We ran rVV10 on SnSe [R-3m] (remark: without LO-TO splitting) and found that its highest optical phonon frequency at Γ is 193 cm^-1.

When Zr2InS [R3m] is calculated with PET-MAD-S 1.6 (machine-learned potential) (remark: doubtful: it relaxed to a cell whose proportions differ from the given one's by over 8%), the elastic stiffness c44 is 70.40 GPa, the Voigt-Reuss-Hill Poisson ratio ν_VRH is 0.331, the aggregate compressional wave velocity VP is 5.066 km/s, the transverse wave speed cT in a polycrystalline solid is 2.545 km/s and the Debye temperature ΘD from the average sound velocity is 310.0 K.

When monoclinic TiTa4Mo [C2/m] (under uniaxial strain of +1.5% in the [100] direction) is calculated with PET-OMat-S (machine-learned potential), the atomic volume is 17.7 Å3/atom.

We ran r²SCAN on hexagonal WVS2Se2 [P-6m2] and found that its magnetic moment is 0.17 μB/atom.

When trigonal MgBeZn2S4 [P3m1] is calculated with LC-ωPBE, the calculated lowest direct bandgap is 9.020 eV.

When orthorhombic PbZnS2 [Pmn21] is calculated with HSEsol, the calculated lowest direct bandgap is 1.665 eV.

When monoclinic In3GaNSb3 [Pm] is calculated with PET-OMat-S (machine-learned potential), the Voigt–Reuss–Hill shear modulus is 11.73 GPa, the modulus of elasticity (Hill average) is 32.17 GPa, the Voigt-Reuss-Hill Poisson ratio ν_VRH is 0.371, the aggregate compressional wave velocity VP is 3.176 km/s, the transverse wave speed cT in a polycrystalline solid is 1.437 km/s and the Debye temperature ΘD from the average sound velocity is 157.0 K.

We ran PBEsol on rhombohedral CsGeH3 [R3m] and found that its length of lattice vector a is 6.389 Å, its lattice parameter c is 7.746 Å, its calculated density is 3.793 g/cc and its average distance from each atom to its closest neighbor is 1.932 Å.

We ran rVV10 on trigonal Zr3S2Se4 [P-3m1] (remark: without LO-TO splitting) and found that its highest optical phonon frequency at Γ is 307 cm^-1.

We ran HSE06 on tetragonal Sr2FeO2F2 [I4/mmm] (under uniaxial strain of -2.4% in the [110] direction) (remark: doubtful) and found that its calculated E_gap is 1.80 eV.

We ran TPSSh on ZnAl2O4 spinel [Fd-3m] (-2.25% uniaxial strain along [110]) and found that its calculated lowest direct bandgap is 5.175 eV.

When orthorhombic La2SSe2 [Immm] is calculated with PBEsol, the Voigt–Reuss–Hill shear modulus is 13.51 GPa, the modulus of elasticity (Hill average) is 36.84 GPa, the Voigt-Reuss-Hill Poisson ratio ν_VRH is 0.364, the aggregate compressional wave velocity VP is 3.640 km/s and the transverse wave speed cT in a polycrystalline solid is 1.684 km/s.